Simulation summary

Within PBEsol on rescaled r2SCAN geometries, a freestanding (001) thin film (t = 0.4 nm) of tetragonal dimolybdenum nitride (space group I41/amd) (6 atomic layers, 300 K, current along the less conductive in-plane <100> axis) (remark: not checked against measurements) is found to have a ballistic Landauer conductance per width of 1.98 G₀/nm, a ballistic electrical conductance divided by cross-section area of 0.390 ×10¹⁵ S/m², a ballistic conductance per unit area normalised by its bulk value of 0.409 and a relative conductivity σ/σ_bulk (constant-τ approximation, same τ for both) of 0.240.

cubic rocksalt (B1) Al0.75Sc0.25N doped with germanium on 6.25% of the cation sites, charge-balanced by vacancies on 2.08% of the cation sites (unstressed, disorder represented by a single Al32Sc12Ge3N48 quasirandom cell) was studied in HSE06 on r2SCAN+rVV10 geometries (remark: not checked against measurements), where its valence band top measured from that of the wurtzite phase, using anion alignment equals 0.16 eV and its CBM relative to wurtzite CBM (aligned at the anions) equals -0.70 eV.

Within scalar-relativistic MP2, an isolated pair of neutral N and K atoms (lowest electronic state found, classical scattering by the repulsive part of the potential, by centre-of-mass energy) (remark: not checked against measurements) is found to have a diffusion cross section at 100 eV of 2.03 Å², a diffusion cross section at 300 eV of 1.18 Å², a diffusion cross section at 1000 eV of 0.499 Å² and a diffusion cross section at 3000 eV of 0.196 Å².

The nearest metal to an H on metal at an O vacancy holding two H (charge 0) in amorphous In-Ga mixed oxide with a molar In-to-Ga ratio of 1:1 was studied in LAK on r2SCAN geometries (remark: such values missed their lab check; a learned potential made the glass; some sites include a lasting rearrangement of the glass), where its magnitude of the ⁷¹Ga quadrupole coupling constant C_Q, averaged over 6 sites where the metal is Ga equals 20.1 MHz, its minimum absolute ⁷¹Ga quadrupolar coupling constant C_Q among 6 sites where that atom is Ga equals 12.3 MHz, its ⁷¹Ga QCC magnitude (C_Q), max. of 6 sites where the metal is Ga equals 31.1 MHz and its 1σ site-to-site scatter of the unsigned ⁷¹Ga quadrupole coupling C_Q (e²qQ/h) for 6 sites where the atom in question is Ga equals 6.5 MHz.

The reaction [C2H3O2]* + Zr(NMe2)4 → NMe2* + [C2H3O2]Zr(NMe2)3 (Zr(NMe2)4 = tetrakis(dimethylamido)zirconium) at a full inhibitor layer of acetic acid (bound by AcOH + OH* → C2H3O2* + H2O; 3.4 per nm²), less one molecule per cell, on amorphous SiO2 with 4.1 OH per 100 Å² of surface (lateral cell area 1.45 nm², under 10 Pa of gas) was studied in transition-state theory on rev-vdW-DF2//r2SCAN+rVV10 (remark: not checked against measurements; an unconfirmed saddle; one patch of a glass that a learned potential made; the slab has a lower form; with estimated vibrations), where its log10(k/s⁻¹) from the adsorbed state at 250 °C equals 9.6.

A Si atom (in C3H9Si; bonded to 3 C, and to Co of the surface) of reacted SiHMe3 (split into C3H9Si (on Co) and H (on Co and Si)) on clean CoSi2(111) surface with Si–Co–Si trilayer termination (0.91 nm⁻² coverage) was studied in PBEsol ΔSCF on r2SCAN+rVV10 geometries (remark: its lab check passed, but had no case like this; other products may be lower), where its BE(Si 2p3/2) relative to the Fermi edge with single-line experimental calibration equals 99.34 eV and its Si 2p3/2 chemical shift referenced to the substrate's own Si 2p3/2 line equals -0.24 eV.

Intact adsorbed HfCp2Me2 on (110) surface of molybdenum with a 2×1 superstructure of oxygen in threefold hollows at half-monolayer coverage (0.89 nm⁻² coverage) was studied in r2SCAN on r2SCAN+rVV10 geometries (remark: at best metastable, as a reacted form is lower), where its adsorbate-modified work function equals 3.21 eV.

cubic cobalt monosilicide (space group P213) was studied in r2SCAN (remark: not checked against measurements), where its bulk ballistic G/A along [010] (T = 300 K) equals 0.0657 ×10¹⁵ S/m².

Within rev-vdW-DF2, the reaction CH3CH2CH2CH3* → CH3CH2CH2CH2* + H* on Ir(111) is found to have a C–H distance in the transition state, breaking bond of 1.53 Å, a ν‡ (magnitude of the imaginary frequency, fixed slab) of 867 1/cm, a net Bader charge of the adsorbate at the transition state of 0.10 e and a ZPE(TS) − ZPE(reactant state) of -0.12 eV.

Within r2SCAN on HSE06 geometries, N_O-H_i in monoclinic hafnium oxide (charge +1, spin 1/2, on the O site with 3 Hf at a mean 2.08 Å, about C1 symmetry, nucleus: Hf with 6 O at 2.05 to 2.24 Å and 1 N at 2.17 Å, 2.17 Å from the atom with the most spin) (remark: this charge is never the stable one; the isotropic part lacks core polarization) is found to have an A_iso(¹⁷⁷Hf) of -18.2 MHz and a dipolar ¹⁷⁷Hf hyperfine coupling constant T (A∥ = a_iso + 2T) of 0.38 MHz.

Within B2GP-PLYP-D3(BJ)//ωB97X-D3(BJ), the gas-phase ion-pair formation e⁻ + SnMe2(OMe) → SnMe2⁺ + OCH3⁻ + e⁻ (remark: not checked against measurements) is found to have a thermochemical threshold at 0 K of 8.40 eV.

gaseous Mo(C2H4) (name: (ethylene)molybdenum) was studied in PBE0-D3(BJ)//ωB97X-D3(BJ) (remark: not checked against measurements), where its vertical ionization potential equals 7.04 eV, its adiabatic IE equals 6.53 eV and its VEA equals 0.37 eV.